DFT results

1. Y2RuGa3 in R-3m, #166: r²SCAN calculated band gap E_g 0.0 eV